First-principles data

compound & symmetry & system & functional & remark & result \\
\hline
a-In-Ga-O (cation ratio In:Ga = 1:5) & - & O atom (bonded to 4 Ga; 3.82 Å from the defect) at interstitial H (charge +1; as a hydroxyl; nearest metals Ga at 2.3 Å, Ga at 2.5 Å, In at 2.5 Å, Ga at 2.6 Å and Ga at 3.0 Å) & HSE06 on r2SCAN geometries & such values missed their lab check; a learned potential made the glass & ¹⁷O quadrupole coupling C_Q (eQV_zz/h) -2.92 MHz \\
4H-SiC(0001), with one OH on each top Si atom & - & ordered monolayer of the silanetriol C11H27NO3Si (O-H* + R-Si(OH)3 → O-Si(OH)2R* + H2O, R = 11-aminoundecyl), 3.49 molecules per nm², 2 per cell & rev-vdW-DF2 & this kind of calculation missed its lab check; on the hexagonally stacked one of this polytype's two terraces; such changes were mostly too negative; the silanes aren't cross-linked; the uncoated slab has two close forms, which differ in work function & ΔΦ (vacuum level shift, no band bending) 0.30 eV \\
an O vacancy with added 2 H near the interface of SiO2 on the polar faces of 4H-SiC (model 3) & - & 0.8 Å into the amorphous SiO2 from interface 1, the Si face, (0001), of 4H-SiC against SiO2 & DFT-r2SCAN & one site in one model; the same calculation in HSE06 missed its lab check & (+2/0) charge transition level above the VBM of 4H-SiC 0.42 eV \\
rutile titanium dioxide & - & Al–F defect pair (AlTi–FO), charge +1, spin 1/2, about C1 symmetry, nucleus: O with 1 Al at 1.94 Å and 2 Ti at 2.16 to 2.17 Å, with the most spin & DFT-HSE06 & - & oxygen-17 hyperfine interaction tensor eigenvalue closest to zero 77.2 MHz; intermediate-magnitude principal value of the ¹⁷O hyperfine tensor 78.4 MHz; oxygen-17 hyperfine interaction tensor eigenvalue farthest from zero -315 MHz; core spin-polarisation contribution to A$_{iso}$(¹⁷O) 112 MHz \\
monoclinic (P21/c) HfO2 with N on 1.56% of the anion sites and H on 1.56% of the anion sites & - & stress-free, Hf32O62NH cell & DFT-HSE06 & not checked against measurements & calculated band gap (counting any defect levels) 5.41 eV \\
cyclo[C(CH$_2$CH$_3$)(SiCl)CHCHCHCH]* → cyclo[C(CH$_2$CH$_3$)(Si)CHCHCHCH]* + Cl* on Co/Si-terminated CoSi$_2$(110) & - & - & harmonic transition-state theory on RPBE//rev-vdW-DF2 & - & log₁₀ of the forward rate constant k$_f$ (s⁻¹) at 200 °C 9.1; log₁₀ of the forward rate constant k$_f$ (s⁻¹) at 300 °C 9.9; log₁₀ of the forward rate constant k$_f$ (s⁻¹) at 400 °C 10.4; log10 k$_b$ (s⁻¹ per site, unit coverages) at 300 °C 7.2 \\
CH3 adsorbed on Ru/Si-terminated CsCl-type RuSi(110) precovered with 2.1 tmm per nm² & - & 0.97 nm² cell, tmm: trimethylenemethane & rev-vdW-DF2 & - & Bader charge on the adsorbate (net) -0.27 e; work function change upon adsorption, ΔΦ 0.01 eV; highest-frequency harmonic mode of the adsorbate 3021 cm^-1 \\
hydroxylated monoclinic HfO2(-111), with 2.3 terminal OH and 2.3 bridging OH per nm² & - & C atom (in C4H12GaN2; bonded to 3 H and N; one of 4 alike) of the adsorbed product of the step O-H* + Ga(NMe2)3 → O-Ga(NMe2)2* + HNMe2, coverage 0.76 per nm² & PBEsol ΔSCF on r2SCAN+rVV10 geometries & not checked against measurements; the product may have lower forms & core-level C 1s binding-energy shift (relative to C bonded to 3 H and N in gaseous Ga(NMe2)3) -0.59 eV \\
Mn solute at the Σ9 (221)[1$\bar{1}$0] STGB in fcc Rh & - & substituting for Rh, 1.15 solute atoms per nm² & DFT (LDA) & - & magnetic moment of the Mn impurity 2.81 Bohr magnetons \\
ligand-exchange pathway from SiHCl(CH$_3$)$_2$ + Al(CH$_3$)$_3$ to SiH(CH$_3$)$_3$ + Al(CH$_3$)$_2$Cl in the gas phase & - & - & ωB97X-D3(BJ) & - & reacting Si-Cl bond length in reactant 1 2.07 Å; first-reactant Mayer bond order for the Si–Cl bond that undergoes reaction 1.10; first reactant's Hirshfeld charge on silicon 0.37 e; separation between the Al and C atoms of the second reactant's reacting bond 1.96 Å; Mayer bond order of the reacting Al-C bond in the second reactant 1.05; Hirshfeld charge on Al in the second reactant 0.59 e \\
a free-standing (112) film of 8 cation layers cut from tetragonal (P42/nmc) Hf0.5Zr0.5O2 & - & indexed on a 3.6 × 3.6 × 5.2 Å cell, Hf and Zr in alternate planes, with 1 HCl taken up on each face per 37 Å² cell & LDA on r2SCAN+rVV10 geometries & not checked against measurements; it may have no barrier to the lower form; sensitive to the arrangement of H; only metastable & absolute electrostatic potential energy difference between the vacuum regions on either side of the slab 0.14 eV \\
zinc-blende gallium arsenide & - & Te–vacancy defect pair (TeAs–VGa), charge -2 & DFT-r2SCAN & such values missed their lab check, which had only other elements; one k-point can split like atoms by about 0.3 eV & average change in gallium 2p binding energy from its perfect-crystal value for 3 atoms 3.2 Å from the defect center (initial-state approximation) -0.27 eV; average change in gallium 2p binding energy from its perfect-crystal value for 6 atoms 4.1 Å from the defect center (initial-state approximation) -0.58 eV; initial-state Ga 2p core-level binding energy shift relative to the pristine crystal for an atom 4.8 Å from the defect center -0.61 eV; average change in gallium 2p binding energy from its perfect-crystal value for 2 atoms 4.9 Å from the defect center (initial-state approximation) -0.62 eV \\
tetragonal titanium trialuminide (Al$_3$Ti) & I4/mmm & freestanding 1.37 nm thick membrane with (112) surface orientation, made, D022 structure, 6 atomic layers & PBEsol on rescaled r2SCAN geometries & functionals differ widely on its moments & DOS at E$_F$ 0.587 states/(eV atom) \\
5-coordinated surface site of GaF$_3$ (01$\bar{1}$2) & - & reaction Ga(Me2amd)2* + F* + H(Me2amd)(g) → Ga(Me2amd)3* + HF(g) (Me2amd = N,N'-dimethylacetamidinate) at a top Ga atom (originally bonded to 5 F), 2.01 nm² cell & rev-vdW-DF2//r2SCAN+rVV10 & not checked against measurements; a state may be metastable & reaction energy for uptake of the ligand 0.86 eV \\
Si(100)-(2×1):Cl with one Cl per dimer Si atom & - & one impact of a neutral 50 eV Ar atom, incident at 30° from the normal, on a line that passes 1.19 Å from Cl 1.9 Å above the top and 1.03 Å from Si 1.2 Å below the top, slab at 0 K, depths below the host's highest atom, negative above it & r2SCAN molecular dynamics & one trajectory, not a mean & potential energy change at 340 fs 24.35 eV; potential energy change at 466 fs 21.74 eV \\
wurtzite InN & P63mc & Pt on In's site, with the pure elements as reservoirs & r2SCAN with HSE06 band edges & an unsure finite-size correction; a lower state may be missing; not checked against measurements & midgap formation energy 3.11 eV; favoured charge state with the Fermi energy at the middle of the band gap 3 e \\